DFT results

cobalt aluminum silicide Co3Al2Si [P4/mmm], (110) slab, 5.9 Å film / PBEsol / vacuum work function: 4.97 eV
WCo2Al [P4/mmm], (110) surface, 9.6 Å film / PBEsol / vacuum work function: 4.76 eV
Y2PtSi [Amm2], (010) surface, 7.9 Å film / TASK / vacuum work function: 2.78 eV
tantalum selenide Ta2Se3 [P21/m], (010) slab, 6.7 Å film / HSE12 / vacuum work function: 4.78 eV
Ti4MoCo3 [P4/mmm], (110) surface, 4.3 Å film / PBEsol / vacuum work function: 4.29 eV
scandium nitride Sc2N, film, in (001) orientation,, about 7 Å thick, with Al for the outermost Sc / HSE06 / vacuum work function: 3.00 eV
double perovskite MnCoY2O6(010) surface, 8.3 Å film / PBEsol (remark: doubtful) / vacuum work function: 4.73 eV
PtHfSe3Te [C2/m], two-dimensional (2D) nanosheet, 1 layer / r²SCAN+D3(BJ) (remark: doubtful) / vacuum work function: 4.89 eV
SrRh2Bi2 intermetallic [P21/m], (010) slab, 9.5 Å film / r2SCAN / vacuum work function: 3.83 eV
Mg2Pd3Zn [P4/mmm], (110) surface, 6.3 Å film / r2SCAN / vacuum work function: 4.17 eV
YNiCuSi2 [I-4m2], (100) surface, 9.8 Å film / r2SCAN / vacuum work function: 4.30 eV
CaHg intermetallic, film, in (110) orientation,, about 10 Å thick / PBEsol+D3 / vacuum work function: 3.28 eV
tin zinc sulfide SnZnS2 [P63mc], two-dimensional (2D) nanosheet, 4 layers / HISS (remark: doubtful) / vacuum work function: 3.50 eV
PdNiSn2 intermetallic [P-3m1], (10-10) slab, 13.9 Å film / AM05 / vacuum work function: 3.99 eV
tantalum tungsten carbide Ta3WC3 [R3m], (11-20) slab, 6.1 Å film / r2SCAN / vacuum work function: 4.08 eV
palladium bismuth selenide Pd5BiSe2, Sb substituting for Bi in a sheet, 1 in 4 / optB88-vdW / vacuum work function: 4.84 eV
WNb2CN2(11-20) surface [P-6m2], 7.3 Å film / HSE06 / vacuum work function: 4.37 eV
Pt5AgZn6 intermetallic [Cmmm], (010) slab, 12.0 Å film / HSE06 / vacuum work function: 4.67 eV
Ca2VIr3 intermetallic [P63/mmc], (10-10) slab, 9.5 Å film / vdW-DF-cx / vacuum work function: 2.27 eV
ZrTaRu, (110) film, about 11 Å thick / PBEsol / vacuum work function: 4.10 eV
AgAl3 [Pmmn], (100) surface, 4.4 Å film / r2SCAN (remark: doubtful) / vacuum work function: 4.35 eV
WPt8 [I4/mmm], (001) surface, 5.8 Å film / r2SCAN / vacuum work function: 5.42 eV
PdZn8 intermetallic [I4/mmm], (110) slab, 11.5 Å film / r²SCAN+SOC / vacuum work function: 4.39 eV
C14 Mg2Lu [P63/mmc], (10-10) surface, 15.4 Å film / r2SCAN / vacuum work function: 3.47 eV
titanium platinum silicide Ti2PtSi2 [P4/mbm], (100) slab, 9.3 Å film / r²SCAN+SOC / vacuum work function: 3.95 eV
WPd4 intermetallic, film, in (001) orientation,, about 8 Å thick, with Ag for the outermost Pd / HSE06 / vacuum work function: 4.21 eV
CaHf2Ir2 intermetallic [I4/mmm], (100) slab, 4.4 Å film / HSE06 / vacuum work function: 3.19 eV
yttrium osmium silicide YOs2Si2 [I4/mmm], (100) slab, 4.1 Å film / vdW-DF3-opt1 / vacuum work function: 4.61 eV
Rh2Co3 [R-3m], (10-11) surface, 11.2 Å film / PBEsol / vacuum work function: 4.72 eV
barium oxide Ba3O [Cmme], (110) slab, 12.0 Å film / PBEsol / vacuum work function: 2.21 eV
rhodium palladium oxide RhPdO2 [R-3m], (10-10) slab, 3.5 Å film / MS-PBEl / vacuum work function: 5.12 eV
NbAu4 [I4/m], (100) surface, 9.6 Å film / PBEsol / vacuum work function: 5.09 eV